DFT results

PBE0 run on α-quartz silica, hafnium–gallium complex (Hf_Si–Ga_Si) (remark: Ga_Si–Hf_Si(+1) has rearranged away from the named sites; the host may rearrange around Ga_Si–Hf_Si(+1)) finished: complex binding energy (Ga_Si⁺¹ + Hf_Si⁰ -> (Ga_Si-Hf_Si)⁺¹, positive means attraction) = 0.41 eV
PBE0 run on monoclinic zirconium dioxide (space group P2₁/c, monoclinic), hafnium–fluorine complex (Hf_Zr–F_O) finished: complex binding energy (F_O⁺¹ + Hf_Zr⁰ -> (F_O-Hf_Zr)⁺¹, positive means attraction) = 0.00 eV, complex binding energy (F_O⁰ + Hf_Zr⁰ -> (F_O-Hf_Zr)⁰, positive means attraction) = -0.02 eV